Calculated properties

Nb6WRh (I4/mmm), neutral vacancy on the Nb sublattice (8-fold site), 32-atom supercell by r2SCAN meta-GGA => electronic DOS in a window of about ±0.4 eV centered on the Fermi energy 0.847 states/eV per atom
YB4 (P4/mbm), Ta substituting for Y, 1 in 8 by DFT (PBEsol) => electronic DOS in a window of about ±0.4 eV centered on the Fermi energy 0.131 states/eV per atom
RuCoGa2 (Fm-3m), (110) facet, film 4.1 angstroms in thickness by DFT (PBEsol) => surface energy σ 1.95 J/m2
Fr2HCl (R-3m), (11-20) facet, film 14.2 angstroms in thickness by GAM => VBM depth below vacuum 3.45 eV
molybdenum diarsenide (MoAs2) (Cmc2_1), (010) facet, film 11.7 angstroms in thickness by DFT (PBEsol) => electronic DOS in a window of about ±0.2 eV centered on the Fermi energy 0.342 states/eV per atom
BaHg2 (Imma), neutral vacancy on the Ba sublattice, 24-atom supercell by r2SCAN meta-GGA => electronic DOS in a window of about ±0.4 eV centered on the Fermi energy 0.750 states/eV per atom
YCu6O8 (Fm-3m), B substituting for O, 1 of 32 replaced by SevenNet-l3i5 (machine-learned potential) => energy of substitution -1.33 eV
Mg2Ni3In3 (P6_3/mcm) by PBEsol+DMFT => largest screened d-shell local moment in the paramagnetic phase 0.043 μ_B, max. d-shell μ_inst 0.904 μ_B
Hf2Ge (I4/mcm) by SCAN (remark: doubtful: it includes the strain energy of another functional's geometry) => ΔHf -0.72 eV/atom
Sc5AuAl4 (P4/mmm) by DFT (PBEsol) => ΔHf -0.53 eV/atom
Zr3Zn3N (Fd-3m) by SOGGA => electronic DOS in a window of about ±0.4 eV centered on the Fermi energy 0.635 states/eV per atom
NbVP (P31m), W substituting for vanadium, 1 of 9 replaced by DFT (PBEsol) => energy of substitution 1.01 eV
NbPo2H (R3m), 2D sheet, 3-layer stack by rVV10 => electron affinity (EA) 3.86 eV
Fe3Co4, (001) film, about 10 Å thick ({100} on the underlying cubic axes), with Pd for the outermost Co by r2SCAN meta-GGA => electronic DOS in a window of about ±0.2 eV centered on the Fermi energy 0.424 states/eV per atom, electron spin polarization in an energy window around EF -39.37 %, maximum local spin moment 3.254 μ_B
MgHf2In3 (Cmmm) by PET-OMAD-S (machine-learned potential) => volume per atom 20.9 Å³/atom
Cd2SeTe (Cm), Bi substituting for Se (site 4 of 4), 1 of 8 replaced by r2SCAN+rVV10 => net spin magnetisation per cell 1 μ_B, maximum local spin moment 0.300 μ_B
AgPbSeF (P4/nmm), (100) facet, film 8.2 angstroms in thickness by HSE06 hybrid DFT => surface energy σ 0.31 J/m2
CaRhIn4 (Pmma), Sn substituting for In (next to 2 Ca, 8 In and 2 Rh), 1 in 16 by r2SCAN meta-GGA (remark: doubtful) => energy of substitution 0.12 eV
Hf3TiVN5 (R3m), neutral vacancy on the vanadium sublattice, 40-atom supercell by SG4 => electronic DOS in a window of about ±0.4 eV centered on the Fermi energy 0.392 states/eV per atom
Al2BP3 (Cm), neutral vacancy on the B sublattice (site 2 of 2), 72-atom supercell by r2SCAN meta-GGA => average nearest-neighbor outward relaxation at the defect site 0.153 angstrom, largest displacement magnitude among host-lattice atoms 0.328 angstrom
Cd2Hg3ZnS6 (P3m1), As substituting for S (site 5 of 6), 1 in 24 by SevenNet-0 (machine-learned potential) => energy of substitution 1.37 eV
Co2Cu2Al (R-3m), (10-11) facet, film 8.8 angstroms in thickness by HSEsol => calculated band gap 0.00 eV
SrCaMnSe3 (Cmcm), P substituting for Se (6-fold site), 1 in 18 by DFT (PBEsol) (remark: not the ground state) => net spin magnetisation per cell 29 μ_B, maximum local spin moment 4.052 μ_B
Ca2CoPtN (P4/mmm), neutral vacancy on the Co sublattice, 30-atom supercell, elemental reference states by r2SCAN+rVV10 (remark: doubtful: it includes the strain energy of another functional's geometry) => defect formation enthalpy ΔHf 0.77 eV